Calculated properties

211 MAX phase AlNb2C, Y-on-Nb substitution, 1 in 16 by DFT-PBEsol => substitution energy 0.97 eV
Ga3In5P4As4 in R3m, neutral vacant P site (site 2 of 4), 48-atom cell, from the pure elements by DFT (LDA) (remark: doubtful: it includes the strain energy of another functional's geometry) => defect formation energy 2.91 eV
GaFe2AgTe4 in I-42m, Rh-on-Fe substitution, 1 in 8 by DFT-r2SCAN => lattice constant a 6.166 Å, lattice constant c 12.27 Å, mean distance from the doped site to its 4 nearest neighbours 2.622 Å, change in volume per atom -0.432 %
Zn2Au5 in C2/c, (001) slab, 11.0 Å film by DFT-PBEsol => work function 4.82 eV
In4NAs3 in Amm2 by SOGGA => density of states within about 0.4 eV of the Fermi level 0.186 states/eV per atom
Bi2Te3 (dibismuth tritelluride), 2D sheet by r2SCAN+D3(BJ) => ionization energy 5.48 eV
GaZn3La4 in R-3m by r2SCAN+SOC (remark: doubtful: it includes the strain energy of another functional's geometry) => energy of formation -0.41 eV/atom
PdRhBaSb2 in P4/nmm, (100) slab, 7.0 Å film by PET-MAD-S 1.6 (machine-learned potential) => surface energy 0.75 J/m2
Pd6TaTe in P4/mmm, neutral vacant Pd site (next to 8 Pd and 4 Te), 32-atom cell by DFT-r2SCAN => density of states within about 0.4 eV of the Fermi level 0.493 states/eV per atom
AlVO4 (aluminium orthovanadate) in Cmcm by GAM => hole mass (harmonic mean over directions) 1.973 m_e, shear modulus (Hill average) 70.07 GPa, Young's modulus (Hill average) 174.3 GPa, highest zone-centre vibration of the computed cell 935.5 cm⁻¹, Poisson's ratio (Hill average) 0.244, longitudinal speed of sound in a polycrystal 7.689 km/s
Zn5Cd2S6Te in R3m, neutral vacant Cd site (site 2 of 2), 42-atom cell, from the pure elements by DFT (LDA) => defect formation energy 2.90 eV
IrZr3Hf3Sb2 in P31m, Mn-on-Zr substitution, 1 in 9 by DFT-PBEsol => density of states within about 0.4 eV of the Fermi level 0.773 states/eV per atom, spin polarisation near the Fermi level 4.13 %, net spin moment of the cell 3.277 μB, largest spin moment on one atom 3.696 μB